| formula | space group | case | theory | remark | result |
|---|---|---|---|---|---|
| cinnabar (mercury sulfide) | - | -0.8% (11-20) biaxial strain | PBEsol+D3 | - | ΔE vs. the undeformed cell 0.954 meV/atom; mean in-plane stress (negative in compression) -0.954 GPa |
| TaW2N3 | #157 | - | DFT-PBEsol | without LO-TO splitting | maximum zone-center phonon frequency (no LO-TO splitting) 712 cm⁻¹ |
| Ra2LaFeO6 | #225 | - | DFT-HSE06 | not the ground state; without LO-TO splitting | maximum zone-center phonon frequency (no LO-TO splitting) 669 cm⁻¹ |
| Nb4V2CN | #164 | - | DFT-HSE06 | - | density of states within about 0.2 eV of the Fermi energy 0.427 states/eV per atom; near-EF spin polarization 21.46 %; largest on-site spin moment 2.215 μ_B |
| MgHg3ZnTe5 | #160 | uniaxial [11-20] strain of +1.2% | HISS | - | calculated band gap 0.8 eV |
| Cu2In2Te3S | #5 | - | DFT-PBEsol | - | average distance d_avg from S to the 4 nearest atoms 2.398 Å; average distance d_avg from Te to the 4 nearest atoms 2.687 Å |
| AgIn3As2S2 | #115 | P = 1.5 GPa | DFT-HSE06 | - | lowest Γ-point phonon frequency excluding acoustic modes (imaginary reported as negative) 38.43 cm⁻¹ |
| antifluorite magnesium germanide | - | - | DFT-r2SCAN | - | volume 21 Å³/atom |
| hexagonal InFeO3 | - | - | DFT (LDA) | not the ground state | total magnetic moment per atom 0.5 μ_B/atom |
| InGaAlSb3 | #20 | - | PET-OMAD-S+D3(BJ) (machine-learned potential) | without LO-TO splitting | maximum zone-center phonon frequency (no LO-TO splitting) 324 cm⁻¹ |
| ordered In0.75Ga0.25N | #121 | +2% (001) biaxial strain | DFT-PBEsol | - | volume 15 Å³/atom |
| Mg2CdTe2Se | #36 | - | DFT-HSE06 | - | calculated band gap 2.7 eV |